DFT results

1. NbTa<sub>2</sub>Mo<sub>5</sub> in I4/mmm, #139: rev-vdW-DF2 (remark: doubtful: it includes the strain energy of another functional's geometry) ΔH<sub>f</sub> -0.15 eV/atom
2. FeCo<sub>2</sub>Pd in P4mm, #99: vdW-DF-cx (remark: doubtful: it includes the strain energy of another functional's geometry) ΔH<sub>f</sub> 0.03 eV/atom
3. Sc2RuIn in P4/mmm: BLYP ΔH<sub>f</sub> -0.62 eV/atom
4. KNa<sub>2</sub>Au<sub>3</sub>P<sub>2</sub> in R-3m, #166: PBEsol ΔH<sub>f</sub> -0.42 eV/atom
5. TiNbN<sub>2</sub> in Pmma, #51: MS-B86bl ΔH<sub>f</sub> -1.28 eV/atom
6. Mg4Ag3Ga in P4/mmm: MS-B86bl (remark: doubtful: it includes the strain energy of another functional's geometry) ΔH<sub>f</sub> -0.26 eV/atom
7. NbW<sub>3</sub>Si<sub>8</sub> in Pmmm, #47: MS-PBEl ΔH<sub>f</sub> -0.31 eV/atom
8. Ca<sub>3</sub>Li<sub>2</sub>Al in P4/mmm, #123: optB88-vdW (remark: doubtful: it includes the strain energy of another functional's geometry) ΔH<sub>f</sub> -0.10 eV/atom
9. Cd<sub>2</sub>Zn<sub>4</sub>SeS<sub>5</sub> in P1, #1: PBEsol ΔH<sub>f</sub> -0.73 eV/atom
10. ScPdIn<sub>5</sub> in P4/mmm, #123: BEEF-vdW ΔH<sub>f</sub> -0.29 eV/atom
11. BeGeN<sub>2</sub> in I-42d, #122: SevenNet-0 (machine-learned potential) ΔH<sub>f</sub> -0.68 eV/atom
12. MgCdS<sub>2</sub> in Pm, #6: PET-MAD-S 1.6 (machine-learned potential) ΔH<sub>f</sub> -1.12 eV/atom
13. Mo<sub>2</sub>TaSi<sub>3</sub> in Amm2, #38: WC ΔH<sub>f</sub> -0.22 eV/atom
14. Co<sub>4</sub>Hf<sub>3</sub>Ga in Im-3m, #229: r2SCAN ΔH<sub>f</sub> -0.35 eV/atom
15. Pt<sub>4</sub>TeS<sub>3</sub>Se<sub>4</sub> in Cm, #8: HSE06+D3(BJ) (remark: doubtful: it relaxed to a cell whose proportions differ from the given one's by over 8%) ΔH<sub>f</sub> -0.48 eV/atom
16. Ti4Ir3PtGe4 in P-43m: PBEsol ΔH<sub>f</sub> -0.70 eV/atom
17. CsLiTeBr4Cl2 in C2: r2SCAN ΔH<sub>f</sub> -1.27 eV/atom
18. Pb<sub>3</sub>S<sub>2</sub>BrCl in Cm, #8: PET-OMat-S (machine-learned potential) ΔH<sub>f</sub> -0.83 eV/atom
19. RbKO<sub>2</sub> in C2/c, #15: PBEsol ΔH<sub>f</sub> -1.08 eV/atom
20. BaAlSiF in P4/nmm, #129: BLYP (remark: doubtful: it includes the strain energy of another functional's geometry) ΔH<sub>f</sub> -1.74 eV/atom
21. MgPdCuSi in F-43m, #216: MACE-MPA-0 (machine-learned potential) ΔH<sub>f</sub> -0.35 eV/atom
22. TiCu<sub>2</sub> in Cmcm, #63: LDA (remark: doubtful: it includes the strain energy of another functional's geometry) ΔH<sub>f</sub> -0.12 eV/atom
23. SnPb<sub>2</sub>S<sub>2</sub>I<sub>2</sub> in C2/m, #12: rev-vdW-DF2 ΔH<sub>f</sub> -0.73 eV/atom
24. Ta<sub>5</sub>Pd<sub>2</sub> in I4/mmm, #139: OFR2 ΔH<sub>f</sub> -0.22 eV/atom